Relaxed structures from a DFT study of these cases:
- HfCl4 adsorbed on a full inhibitor layer of butyl(dimethylamino)dimethylsilane (bound by SiMe2(nBu)(NMe2) + H* → SiC6H15* + C2H7N; 2.5 per nm²) on amorphous HfO2 with 6.7 OH per nm²
- the reaction HfCl4 → HfCl3* + Cl* at a full inhibitor layer of butyl(dimethylamino)dimethylsilane (bound by SiMe2(nBu)(NMe2) + H* → SiC6H15* + C2H7N; 2.5 per nm²) on amorphous HfO2 with 6.7 OH per nm²
- the reaction O-H* + HfCl4 → O-HfCl3* + HCl at a full inhibitor layer of butyl(dimethylamino)dimethylsilane (bound by SiMe2(nBu)(NMe2) + H* → SiC6H15* + C2H7N; 2.5 per nm²) on amorphous HfO2 with 6.7 OH per nm²
- the reaction O-[C6H15Si]* + HfCl4 → O-HfCl3* + [C6H15Si]Cl at a full inhibitor layer of butyl(dimethylamino)dimethylsilane (bound by SiMe2(nBu)(NMe2) + H* → SiC6H15* + C2H7N; 2.5 per nm²) on amorphous HfO2 with 6.7 OH per nm²
- HfCl4 adsorbed on a full inhibitor layer of butyl(dimethylamino)dimethylsilane (bound by SiMe2(nBu)(NMe2) + H* → SiC6H15* + C2H7N; 2.5 per nm²), less one molecule per cell, on amorphous HfO2 with 6.7 OH per nm²
- the reaction O-H* + HfCl4 → O-HfCl3* + HCl at a full inhibitor layer of butyl(dimethylamino)dimethylsilane (bound by SiMe2(nBu)(NMe2) + H* → SiC6H15* + C2H7N; 2.5 per nm²), less one molecule per cell, on amorphous HfO2 with 6.7 OH per nm²
- the reaction O-[C6H15Si]* + HfCl4 → O-HfCl3* + [C6H15Si]Cl at a full inhibitor layer of butyl(dimethylamino)dimethylsilane (bound by SiMe2(nBu)(NMe2) + H* → SiC6H15* + C2H7N; 2.5 per nm²), less one molecule per cell, on amorphous HfO2 with 6.7 OH per nm²
- the reaction HfCl4 → HfCl3* + Cl* at a full inhibitor layer of butyl(dimethylamino)dimethylsilane (bound by SiMe2(nBu)(NMe2) + H* → SiC6H15* + C2H7N; 2.5 per nm²), less one molecule per cell, on amorphous HfO2 with 6.7 OH per nm²

They can include metastable forms and reference structures, such as a clean host or a free molecule. Learned potentials proposed many of the starting structures, and made any amorphous part.

A slab (C12Cl4H42Hf29O63Si2), relaxed in r2SCAN+rVV10 with the first 49 atoms held:
152
Lattice="11.0452 0 0 -0.3012 10.8186 0 0 0 30" pbc="T T F"
H 3.936 6.808 6
O 4.147 7.473 6.655
H 0.503 1.544 7.021
H 2.618 3.776 7.005
O 1.034 0.885 7.479
O 1.971 3.436 7.627
H 6.892 8.544 7.691
O 1.544 9.102 7.87
O 9.528 8.735 8.066
Hf 3.057 7.979 8.209
H 4.377 10.627 8.22
O 2.018 6.307 8.3
O 4.565 9.685 8.312
O 6.901 8.257 8.61
Hf -0.088 9.996 8.559
O 10.165 4.413 8.75
Hf 2.333 1.742 8.914
O 4.261 1.958 8.916
Hf 1.026 4.792 8.981
H 6.879 6.044 8.958
O 9.872 0.572 9.287
O 6.962 5.309 9.578
O 7.571 2.533 9.751
Hf 8.725 8.243 9.782
O 1.72 0.124 9.932
Hf 5.617 9.168 10.042
O 1.548 3.061 10.13
Hf 8.717 4.309 10.109
O 3.958 7.954 10.117
Hf 5.618 2.347 10.356
O 9.403 6.454 10.389
O 10.53 9.066 10.431
O 5.564 0.263 10.567
Hf 8.797 1.012 10.78
O 7.66 9.826 10.836
O 0.983 5.385 10.872
O 5.046 4.194 10.951
O 6.887 7.56 10.973
O 9.74 2.813 11.216
Hf 6.206 5.764 11.69
O 1.466 8.172 11.661
Hf 0.733 10.249 11.7
Hf -0.152 6.857 11.828
Hf 0.517 3.438 11.92
O 7.726 4.499 11.956
O 4.279 2.079 12.061
O 6.846 1.814 12.203
Hf 3.387 7.977 12.179
O 5.192 9.052 12.168
O 9.96 0.154 12.259
O 0.974 1.469 12.335
O 4.16 6.105 12.328
O 10.29 5.021 12.575
O 2.83 10.176 12.563
Hf 5.113 0.294 12.67
Hf 4.001 4.022 12.715
O 9.399 8.087 12.779
Hf 7.36 8.689 12.751
O 2.096 3.776 13.177
O 6.728 6.875 13.456
O 6.653 10.446 13.524
Hf 7.439 3.09 13.639
O 5.707 4.193 13.653
O 0.468 9.909 13.724
O 0.429 6.845 13.859
Hf 10.785 1.055 13.986
O 8.844 1.715 14.24
O -0.075 3.142 14.239
O 3.041 8.092 14.23
O 4.379 0.259 14.613
Hf 10.228 5.136 14.55
Hf 10.168 8.595 14.707
O 8.264 4.697 14.786
H 5.748 4.991 14.839
O 7.927 8.74 14.842
Hf 2.253 10.085 14.809
O 3.183 5.074 15
O 1.576 1.212 15.09
Hf 7.906 0.127 15.162
O 6.551 1.826 15.163
Hf 1.834 3.32 15.195
Hf 1.952 6.792 15.347
Hf 7.496 6.694 15.397
O 9.626 10.505 15.355
O 9.523 6.829 15.554
O 3.851 2.823 15.669
O 0.77 5.081 15.754
O 5.832 5.461 15.763
O 0.967 8.552 15.795
Hf 4.941 1.234 16.302
H 9.982 2.702 16.728
Hf 4.277 4.628 16.708
O 6.238 10.621 16.717
O 3.013 10.299 16.791
H 6.761 3.412 16.998
O 3.318 6.545 16.984
H 8.966 4.959 17.1
O 7.154 7.37 17.216
H 6.191 9.787 17.203
O 5.906 3.172 17.378
H 8.442 2.222 17.455
H 9.584 9.344 17.618
C 9.489 2.465 17.679
H 3.529 7.147 17.704
Cl 2.023 3.607 17.755
H 0.915 0.716 18.009
H 9.94 1.556 18.082
H 0.343 8.502 18.12
C 8.827 4.865 18.183
O 4.352 1.641 18.304
H 7.752 4.702 18.332
H 1.691 7.4 18.316
Si 2.405 9.895 18.319
H 8.205 10.073 18.447
H 10.24 6.45 18.496
C 8.921 9.247 18.48
H 3.478 1.407 18.642
Si 8.03 7.604 18.603
C 1.316 8.386 18.582
C 9.594 3.633 18.654
H 10.647 3.897 18.775
O 4.609 4.772 18.786
C 9.24 6.177 18.85
C 1.524 0.428 18.872
H 1.897 1.349 19.323
H 4.681 10.25 19.314
H 3.995 5.191 19.398
H 4.19 8.57 19.37
H 9.531 9.408 19.374
Hf 5.52 2.963 19.544
C 3.824 9.599 19.508
H 9.225 3.334 19.639
H 0.555 10.81 19.618
H 1.163 8.373 19.668
Cl 7.085 1.177 19.793
H 9.331 6.017 19.931
H 6.119 6.944 20.046
C 6.867 7.738 20.043
H 6.36 8.704 20.035
Cl 6.839 4.353 20.954
H 7.412 7.667 20.988
C 3.374 9.779 20.968
Cl 3.77 2.684 21.105
H 2.973 10.79 21.096
H 2.546 9.098 21.195
H 5.321 10.216 21.76
H 4.843 8.539 21.941
C 4.473 9.567 22.003
C 3.987 9.862 23.415
H 3.95 0.079 23.5
H 3.149 9.215 23.687
H 4.777 9.708 24.151

A slab (C12Cl4H42Hf29O63Si2), relaxed in r2SCAN+rVV10 with the first 49 atoms held:
152
Lattice="11.0452 0 0 -0.3012 10.8186 0 0 0 30" pbc="T T F"
H 3.936 6.808 6
O 4.147 7.473 6.655
H 0.503 1.544 7.021
H 2.618 3.776 7.005
O 1.034 0.885 7.479
O 1.971 3.436 7.627
H 6.892 8.544 7.691
O 1.544 9.102 7.87
O 9.528 8.735 8.066
Hf 3.057 7.979 8.209
H 4.377 10.627 8.22
O 2.018 6.307 8.3
O 4.565 9.685 8.312
O 6.901 8.257 8.61
Hf -0.088 9.996 8.559
O 10.165 4.413 8.75
Hf 2.333 1.742 8.914
O 4.261 1.958 8.916
Hf 1.026 4.792 8.981
H 6.879 6.044 8.958
O 9.872 0.572 9.287
O 6.962 5.309 9.578
O 7.571 2.533 9.751
Hf 8.725 8.243 9.782
O 1.72 0.124 9.932
Hf 5.617 9.168 10.042
O 1.548 3.061 10.13
Hf 8.717 4.309 10.109
O 3.958 7.954 10.117
Hf 5.618 2.347 10.356
O 9.403 6.454 10.389
O 10.53 9.066 10.431
O 5.564 0.263 10.567
Hf 8.797 1.012 10.78
O 7.66 9.826 10.836
O 0.983 5.385 10.872
O 5.046 4.194 10.951
O 6.887 7.56 10.973
O 9.74 2.813 11.216
Hf 6.206 5.764 11.69
O 1.466 8.172 11.661
Hf 0.733 10.249 11.7
Hf -0.152 6.857 11.828
Hf 0.517 3.438 11.92
O 7.726 4.499 11.956
O 4.279 2.079 12.061
O 6.846 1.814 12.203
Hf 3.387 7.977 12.179
O 5.192 9.052 12.168
O 9.959 0.157 12.257
O 0.973 1.471 12.331
O 4.163 6.105 12.327
O 10.287 5.022 12.575
O 2.828 10.175 12.562
Hf 5.119 0.295 12.668
Hf 4.003 4.021 12.717
O 9.398 8.089 12.78
Hf 7.359 8.682 12.754
O 2.097 3.777 13.178
O 6.732 6.87 13.459
O 6.659 10.443 13.522
Hf 7.436 3.094 13.639
O 5.706 4.196 13.658
O 0.465 9.909 13.719
O 0.43 6.839 13.858
Hf 10.782 1.057 13.981
O 8.843 1.719 14.244
O -0.077 3.143 14.234
O 3.044 8.088 14.231
O 4.38 0.251 14.606
Hf 10.225 5.134 14.551
Hf 10.168 8.595 14.705
O 8.259 4.7 14.796
H 5.738 5.015 14.846
Hf 2.249 10.082 14.799
O 7.918 8.735 14.855
O 3.185 5.08 15.001
O 1.573 1.212 15.081
O 6.546 1.823 15.148
Hf 7.904 0.127 15.159
Hf 1.831 3.316 15.193
Hf 1.952 6.785 15.346
O 9.624 10.505 15.341
Hf 7.497 6.697 15.415
O 9.525 6.831 15.551
O 3.852 2.823 15.66
O 0.769 5.075 15.756
O 5.818 5.482 15.769
O 0.967 8.553 15.783
Hf 4.939 1.234 16.288
Hf 4.271 4.621 16.711
O 6.238 10.633 16.717
H 10.061 2.698 16.752
O 3 10.32 16.782
H 6.771 3.407 16.975
O 3.277 6.514 17.015
H 9.178 4.98 17.09
H 6.197 9.825 17.245
O 7.197 7.337 17.261
O 5.919 3.169 17.364
H 8.509 2.22 17.452
H 9.602 9.397 17.489
C 9.553 2.459 17.695
Cl 2.017 3.555 17.752
H 3.395 7.049 17.806
H 9.998 1.548 18.101
H 0.314 8.682 18.101
H 7.855 4.736 18.207
C 8.943 4.879 18.154
H 1.513 7.415 18.192
H 1.144 0.842 18.295
O 4.379 1.623 18.297
Si 2.485 9.832 18.313
C 8.981 9.285 18.378
H 8.227 10.079 18.356
C 1.27 8.418 18.534
H 3.509 1.377 18.638
H 10.348 6.451 18.556
Si 8.134 7.626 18.596
C 9.643 3.626 18.673
H 4.598 8.618 18.71
O 4.6 4.732 18.784
H 10.695 3.858 18.851
C 9.331 6.181 18.859
C 1.739 0.378 19.086
H 9.611 9.499 19.246
C 4.022 9.365 19.281
H 4.679 10.238 19.342
H 4.044 5.217 19.403
Hf 5.547 2.944 19.529
H 9.213 3.341 19.636
H 1.131 8.358 19.62
H 2.2 1.18 19.668
Cl 7.108 1.155 19.791
H 0.739 10.719 19.776
H 9.372 6.002 19.94
H 2.784 6.981 20.077
C 7.116 7.846 20.134
H 6.489 8.737 20.082
H 4.516 6.856 20.413
H 6.502 6.976 20.357
C 3.743 8.82 20.697
C 3.579 7.303 20.763
Cl 6.879 4.378 20.888
H 7.799 7.979 20.979
Cl 3.86 2.613 21.148
H 2.851 9.298 21.122
H 4.566 9.096 21.364
H 3.192 5.704 22.188
C 3.271 6.792 22.164
H 2.329 7.207 22.532
H 4.06 7.083 22.861

A slab (C12H42Hf28O63Si2), relaxed in r2SCAN+rVV10 with the first 49 atoms held:
147
Lattice="11.0452 0 0 -0.3012 10.8186 0 0 0 30" pbc="T T F"
H 3.936 6.808 6
O 4.147 7.473 6.655
H 0.503 1.544 7.021
H 2.618 3.776 7.005
O 1.034 0.885 7.479
O 1.971 3.436 7.627
H 6.892 8.544 7.691
O 1.544 9.102 7.87
O 9.528 8.735 8.066
Hf 3.057 7.979 8.209
H 4.377 10.627 8.22
O 2.018 6.307 8.3
O 4.565 9.685 8.312
O 6.901 8.257 8.61
Hf -0.088 9.996 8.559
O 10.165 4.413 8.75
Hf 2.333 1.742 8.914
O 4.261 1.958 8.916
Hf 1.026 4.792 8.981
H 6.879 6.044 8.958
O 9.872 0.572 9.287
O 6.962 5.309 9.578
O 7.571 2.533 9.751
Hf 8.725 8.243 9.782
O 1.72 0.124 9.932
Hf 5.617 9.168 10.042
O 1.548 3.061 10.13
Hf 8.717 4.309 10.109
O 3.958 7.954 10.117
Hf 5.618 2.347 10.356
O 9.403 6.454 10.389
O 10.53 9.066 10.431
O 5.564 0.263 10.567
Hf 8.797 1.012 10.78
O 7.66 9.826 10.836
O 0.983 5.385 10.872
O 5.046 4.194 10.951
O 6.887 7.56 10.973
O 9.74 2.813 11.216
Hf 6.206 5.764 11.69
O 1.466 8.172 11.661
Hf 0.733 10.249 11.7
Hf -0.152 6.857 11.828
Hf 0.517 3.438 11.92
O 7.726 4.499 11.956
O 4.279 2.079 12.061
O 6.846 1.814 12.203
Hf 3.387 7.977 12.179
O 5.192 9.052 12.168
O 9.96 0.165 12.262
O 0.982 1.479 12.337
O 4.172 6.116 12.33
Hf 5.153 0.298 12.638
O 10.289 5.036 12.589
O 2.792 10.186 12.55
Hf 4.029 3.995 12.785
O 9.408 8.1 12.804
Hf 7.379 8.684 12.754
O 2.081 3.898 13.148
O 6.757 6.879 13.465
O 6.697 10.452 13.501
Hf 7.472 3.131 13.599
O 5.786 4.277 13.601
O 0.455 9.905 13.729
O 0.408 6.86 13.899
Hf 10.783 1.063 13.981
O -0.069 3.149 14.215
O 3.024 8.124 14.244
O 8.856 1.734 14.268
O 4.434 0.105 14.541
Hf 10.243 5.139 14.571
Hf 10.162 8.602 14.746
O 8.288 4.708 14.825
Hf 2.242 10.094 14.777
H 5.727 5.024 14.852
O 7.92 8.744 14.876
O 6.538 1.853 15.043
O 3.209 5.216 14.987
O 1.569 1.221 15.061
Hf 1.869 3.323 15.135
Hf 7.904 0.145 15.153
O 3.89 2.843 15.151
Hf 1.938 6.793 15.342
Hf 7.485 6.667 15.399
O 9.621 10.517 15.378
O 9.521 6.83 15.599
O 0.761 5.033 15.811
O 5.818 5.464 15.772
O 0.993 8.623 15.858
Hf 4.892 1.36 16.049
O 6.21 10.752 16.721
Hf 4.207 4.728 16.793
O 3.07 10.778 16.79
H 8.034 2.317 17.011
O 2.944 6.474 17.146
H 6.06 9.872 17.09
O 2.414 3.571 17.212
O 7.142 7.337 17.261
H 10.111 3.666 17.449
H 0.351 0.133 17.489
O 5.145 2.896 17.464
H 7.836 4.68 17.548
H 1.73 4.11 17.627
H 9.351 1.31 17.689
H 9.912 8.884 17.767
C 8.66 2.135 17.892
H 0.989 1.694 18.026
H 9.983 6.057 18.036
H 2.967 6.928 17.992
C 0.953 0.628 18.254
H 5.656 3.054 18.262
C 9.404 3.414 18.251
H 1.637 8.392 18.318
Si 2.371 10.74 18.305
H 8.582 9.873 18.385
C 8.454 4.591 18.452
O 4.989 5.365 18.501
H 5.439 6.215 18.532
Si 8.062 7.441 18.616
C 9.155 8.955 18.553
H 7.997 1.815 18.701
C 9.16 5.918 18.75
H 3.285 8.544 19.024
C 2.287 8.991 18.958
H 0.447 0.498 19.215
H 3.629 1.981 19.232
H 10.01 3.263 19.151
H 4.812 0.687 19.292
H 7.744 4.357 19.256
C 3.752 0.92 19.474
H 9.697 9.081 19.495
H 9.623 5.883 19.744
H 6.209 8.394 19.977
H 1.863 8.987 19.965
C 6.943 7.593 20.112
H 6.397 6.673 20.335
C 3.448 0.705 20.96
H 7.533 7.844 20.998
H 2.38 0.871 21.151
H 3.342 10.481 21.237
H 4.061 2.662 21.601
H 5.326 1.453 21.679
C 4.26 1.619 21.872
C 3.961 1.398 23.348
H 4.186 0.37 23.642
H 2.905 1.578 23.564
H 4.548 2.062 23.983

A slab (C12H42Hf28O63Si2), relaxed in r2SCAN+rVV10 with the first 49 atoms held:
147
Lattice="11.0452 0 0 -0.3012 10.8186 0 0 0 30" pbc="T T F"
H 3.936 6.808 6
O 4.147 7.473 6.655
H 0.503 1.544 7.021
H 2.618 3.776 7.005
O 1.034 0.885 7.479
O 1.971 3.436 7.627
H 6.892 8.544 7.691
O 1.544 9.102 7.87
O 9.528 8.735 8.066
Hf 3.057 7.979 8.209
H 4.377 10.627 8.22
O 2.018 6.307 8.3
O 4.565 9.685 8.312
O 6.901 8.257 8.61
Hf -0.088 9.996 8.559
O 10.165 4.413 8.75
Hf 2.333 1.742 8.914
O 4.261 1.958 8.916
Hf 1.026 4.792 8.981
H 6.879 6.044 8.958
O 9.872 0.572 9.287
O 6.962 5.309 9.578
O 7.571 2.533 9.751
Hf 8.725 8.243 9.782
O 1.72 0.124 9.932
Hf 5.617 9.168 10.042
O 1.548 3.061 10.13
Hf 8.717 4.309 10.109
O 3.958 7.954 10.117
Hf 5.618 2.347 10.356
O 9.403 6.454 10.389
O 10.53 9.066 10.431
O 5.564 0.263 10.567
Hf 8.797 1.012 10.78
O 7.66 9.826 10.836
O 0.983 5.385 10.872
O 5.046 4.194 10.951
O 6.887 7.56 10.973
O 9.74 2.813 11.216
Hf 6.206 5.764 11.69
O 1.466 8.172 11.661
Hf 0.733 10.249 11.7
Hf -0.152 6.857 11.828
Hf 0.517 3.438 11.92
O 7.726 4.499 11.956
O 4.279 2.079 12.061
O 6.846 1.814 12.203
Hf 3.387 7.977 12.179
O 5.192 9.052 12.168
O 9.957 0.164 12.263
O 0.98 1.478 12.336
O 4.17 6.114 12.328
Hf 5.153 0.298 12.639
O 10.289 5.035 12.588
O 2.792 10.184 12.55
Hf 4.028 4 12.779
O 9.407 8.097 12.801
Hf 7.376 8.684 12.755
O 2.083 3.888 13.15
O 6.749 6.88 13.465
O 6.694 10.452 13.502
Hf 7.468 3.128 13.605
O 5.779 4.269 13.609
O 0.453 9.902 13.729
O 0.409 6.858 13.898
Hf 10.781 1.062 13.981
O -0.072 3.147 14.217
O 3.025 8.12 14.242
O 8.853 1.731 14.27
O 4.428 0.111 14.541
Hf 10.239 5.139 14.571
Hf 10.16 8.598 14.743
O 8.285 4.706 14.825
Hf 2.24 10.094 14.775
H 5.725 5.011 14.875
O 7.922 8.743 14.87
O 6.533 1.845 15.044
O 3.204 5.206 14.991
O 1.569 1.219 15.056
Hf 1.864 3.323 15.141
Hf 7.904 0.141 15.156
O 3.889 2.846 15.199
Hf 1.94 6.789 15.34
Hf 7.479 6.664 15.401
O 9.622 10.514 15.377
O 9.517 6.828 15.594
O 0.759 5.035 15.809
O 5.82 5.448 15.795
O 0.993 8.619 15.858
Hf 4.893 1.345 16.064
O 6.204 10.73 16.718
Hf 4.2 4.697 16.796
O 3.064 10.77 16.793
H 7.939 2.284 17.054
O 2.971 6.474 17.143
H 6.062 9.845 17.077
O 2.394 3.557 17.218
O 7.14 7.356 17.241
H 10.022 3.676 17.324
H 0.326 0.067 17.405
O 5.166 2.879 17.473
H 9.339 1.305 17.601
H 7.752 4.651 17.6
H 1.718 4.084 17.662
H 9.859 8.883 17.842
C 8.646 2.11 17.872
H 0.908 1.64 17.967
H 9.932 6.044 18.004
H 2.927 6.922 17.99
C 0.893 0.571 18.189
C 9.387 3.405 18.18
H 5.602 3.039 18.315
Si 2.33 10.739 18.292
H 1.635 8.381 18.355
C 8.429 4.561 18.459
H 8.521 9.851 18.471
O 4.876 5.218 18.593
Si 8.014 7.409 18.625
C 9.097 8.933 18.626
H 8.067 1.764 18.734
C 9.127 5.897 18.736
H 5.038 6.112 18.9
H 10.067 3.266 19.029
H 3.306 8.569 18.998
C 2.297 8.995 18.968
H 0.362 0.425 19.134
H 3.522 2.026 19.103
H 7.779 4.3 19.304
H 4.69 0.753 19.418
C 3.619 0.999 19.465
H 9.63 9.041 19.576
H 9.615 5.872 19.719
H 6.059 8.212 19.957
H 1.909 8.994 19.99
C 6.868 7.489 20.109
H 6.424 6.518 20.342
H 3.764 3.705 20.495
C 3.149 0.924 20.922
H 2.06 1.052 20.966
H 7.421 7.81 20.996
H 3.053 10.745 21.324
C 3.407 3.403 21.482
H 2.319 3.519 21.495
H 4.884 1.861 21.786
C 3.795 1.971 21.831
H 3.822 4.11 22.203
H 3.508 1.762 22.867

A slab (C6Cl3H27Hf29O63Si), relaxed in r2SCAN+rVV10 with the first 49 atoms held:
129
Lattice="11.0452 0 0 -0.3012 10.8186 0 0 0 30" pbc="T T F"
H 3.936 6.808 6
O 4.147 7.473 6.655
H 0.503 1.544 7.021
H 2.618 3.776 7.005
O 1.034 0.885 7.479
O 1.971 3.436 7.627
H 6.892 8.544 7.691
O 1.544 9.102 7.87
O 9.528 8.735 8.066
Hf 3.057 7.979 8.209
H 4.377 10.627 8.22
O 2.018 6.307 8.3
O 4.565 9.685 8.312
O 6.901 8.257 8.61
Hf -0.088 9.996 8.559
O 10.165 4.413 8.75
Hf 2.333 1.742 8.914
O 4.261 1.958 8.916
Hf 1.026 4.792 8.981
H 6.879 6.044 8.958
O 9.872 0.572 9.287
O 6.962 5.309 9.578
O 7.571 2.533 9.751
Hf 8.725 8.243 9.782
O 1.72 0.124 9.932
Hf 5.617 9.168 10.042
O 1.548 3.061 10.13
Hf 8.717 4.309 10.109
O 3.958 7.954 10.117
Hf 5.618 2.347 10.356
O 9.403 6.454 10.389
O 10.53 9.066 10.431
O 5.564 0.263 10.567
Hf 8.797 1.012 10.78
O 7.66 9.826 10.836
O 0.983 5.385 10.872
O 5.046 4.194 10.951
O 6.887 7.56 10.973
O 9.74 2.813 11.216
Hf 6.206 5.764 11.69
O 1.466 8.172 11.661
Hf 0.733 10.249 11.7
Hf -0.152 6.857 11.828
Hf 0.517 3.438 11.92
O 7.726 4.499 11.956
O 4.279 2.079 12.061
O 6.846 1.814 12.203
Hf 3.387 7.977 12.179
O 5.192 9.052 12.168
O 9.968 0.174 12.252
O 0.991 1.489 12.341
O 4.164 6.119 12.327
Hf 5.152 0.295 12.644
O 10.313 5.042 12.621
O 2.784 10.209 12.56
Hf 4.033 3.972 12.81
Hf 7.396 8.686 12.753
O 9.406 8.086 12.873
O 2.07 3.97 13.142
O 6.717 6.9 13.429
O 6.724 10.443 13.502
Hf 7.467 3.141 13.577
O 5.801 4.32 13.596
O 0.441 9.898 13.737
Hf 10.784 1.07 13.979
O 0.367 6.874 13.95
O -0.05 3.154 14.226
O 3.054 8.129 14.222
O 8.861 1.768 14.28
O 4.487 0.043 14.556
Hf 10.286 5.103 14.615
O 8.281 4.806 14.712
H 5.644 5.098 14.825
Hf 10.196 8.623 14.838
Hf 2.255 10.112 14.777
O 3.88 2.778 14.9
O 7.914 8.688 14.94
O 6.529 1.861 14.981
O 3.283 5.234 15.026
O 1.563 1.217 15.051
Hf 1.912 3.322 15.114
Hf 7.891 0.178 15.153
Hf 7.469 6.62 15.309
Hf 1.979 6.796 15.315
O 9.599 10.538 15.342
O 5.772 5.566 15.731
O 0.867 5.045 15.763
O 9.572 6.788 15.811
O 1.065 8.647 15.837
Hf 4.863 1.428 15.991
O 3.373 0.078 16.78
O 6.545 0.106 16.766
Hf 4.225 4.893 16.886
O 2.547 3.55 17.168
O 2.844 6.521 17.194
O 5.212 3.037 17.327
H 6.136 10.16 17.341
O 7.392 6.866 17.351
H 0.422 0.483 17.479
Cl 9.653 4.259 17.593
H 1.815 3.955 17.653
H 5.888 3.113 18.008
Hf 9.129 6.622 17.987
H 2.917 7.083 17.973
Cl 9.939 8.864 18.034
Si 2.717 0.063 18.325
C 1.01 0.806 18.34
H 1.067 1.895 18.328
H 1.714 8.541 18.294
O 5.053 5.637 18.48
H 5.84 6.193 18.519
C 2.373 9.121 18.941
H 3.382 8.694 18.965
H 3.845 2.095 19.115
H 0.468 0.508 19.24
H 4.882 0.7 19.361
C 3.843 1.053 19.449
H 1.968 9.071 19.954
Cl 8.859 6.364 20.318
C 3.423 1.013 20.924
H 2.382 1.348 21.019
H 3.143 10.802 21.297
H 4.308 2.906 21.423
H 5.338 1.527 21.748
C 4.304 1.883 21.815
C 3.85 1.886 23.268
H 2.835 2.28 23.359
H 3.849 0.874 23.681
H 4.502 2.499 23.891
